DFT results

r2SCAN meta-GGA run on hexagonal La3CoAl3Si2 (10-10) [P-62m], 12.2 Å thick film finished: mean distance to the nearest neighbour = 2.717 Å, distance between the film's outermost nuclei = 11.11 Å, shortest distance between two atoms = 2.600 Å
r2SCAN meta-GGA run on TiCu3 [Pmmn], (100) surface, 8.5 Å film finished: mean distance to the nearest neighbour = 2.519 Å, distance between the film's outermost nuclei = 6.390 Å, shortest distance between two atoms = 2.511 Å
r2SCAN meta-GGA run on monoclinic Sr2Pt2Al3 (100) [C2/m], 9.7 Å thick film finished: mean distance to the nearest neighbour = 2.658 Å, distance between the film's outermost nuclei = 8.088 Å, shortest distance between two atoms = 2.474 Å
HSE06 hybrid DFT run on monoclinic Sr2SiF8 (001) [C2/m], 4.4 Å thick film finished: mean distance to the nearest neighbour = 1.906 Å, distance between the film's outermost nuclei = 2.979 Å, shortest distance between two atoms = 1.669 Å
DFT (PBEsol) run on Ca2Au2Zn, slab cut parallel to the (100) plane, ≈11-Å-thick layer with the outermost Ca substituted by Y, indices in the ordered crystal's lattice basis finished: mean distance to the nearest neighbour = 2.738 Å, height between the outermost atoms = 9.927 Å, distance from a replaced site to the nearest atom of the rest of the film = 2.840 Å
r2SCAN meta-GGA run on hexagonal ordered ScP0.5As0.5 (11-20) [P6_3/mmc], 5.6 Å thick film finished: mean distance to the nearest neighbour = 2.570 Å, distance between the film's outermost nuclei = 4.031 Å, shortest distance between two atoms = 2.527 Å
HSE06+D3 run on monoclinic Ga6Te5Se [Cm], free-standing 2D crystal, 1L finished: mean distance to the nearest neighbour = 2.532 Å, height between the outermost atoms = 5.255 Å, lattice constant a = 4.031 Å, lattice constant b = 23.34 Å
r2SCAN meta-GGA run on orthorhombic AuAg (001) [Pmma], 10.0 Å thick film finished: mean distance to the nearest neighbour = 2.844 Å, distance between the film's outermost nuclei = 8.168 Å, shortest distance between two atoms = 2.834 Å
HSE06 hybrid DFT run on monoclinic SrTeF6 (010) [C2/m], 9.5 Å thick film finished: mean distance to the nearest neighbour = 2.100 Å, distance between the film's outermost nuclei = 9.172 Å, shortest distance between two atoms = 1.900 Å
HSE06 hybrid DFT run on barite-type potassium fluoborate (001), 10.5 Å thick film finished: mean distance to the nearest neighbour = 1.621 Å, distance between the film's outermost nuclei = 9.857 Å, shortest distance between two atoms = 1.372 Å
HSE06 hybrid DFT run on triclinic copper(II) tungstate (110) [P-1], 10.3 Å thick film (remark: not the ground state) finished: mean distance to the nearest neighbour = 1.826 Å, distance between the film's outermost nuclei = 9.890 Å, shortest distance between two atoms = 1.729 Å
r2SCAN meta-GGA run on orthorhombic HfTiSi (010) [Pnma], 7.3 Å thick film finished: mean distance to the nearest neighbour = 2.617 Å, distance between the film's outermost nuclei = 5.601 Å, shortest distance between two atoms = 2.573 Å
HSE06 hybrid DFT run on monoclinic CsAuTeSe2 (001) [C2/c], 10.9 Å thick film finished: mean distance to the nearest neighbour = 2.685 Å, distance between the film's outermost nuclei = 10.56 Å, shortest distance between two atoms = 2.411 Å
r2SCAN+D3(BJ) run on orthorhombic NbSe5 [Cmcm], free-standing 2D crystal, 3-layer slab finished: mean distance to the nearest neighbour = 2.510 Å, height between the outermost atoms = 18.34 Å, mean spacing of the layers = 6.785 Å
HSE06 hybrid DFT run on tetragonal CsPb2F5 (100) [I4/mmm], 11.8 Å thick film finished: mean distance to the nearest neighbour = 2.421 Å
r2SCAN meta-GGA run on SrHfSb2 [R-3m], (11-20) surface, 8.4 Å film finished: mean distance to the nearest neighbour = 2.928 Å, distance between the film's outermost nuclei = 6.882 Å, shortest distance between two atoms = 2.764 Å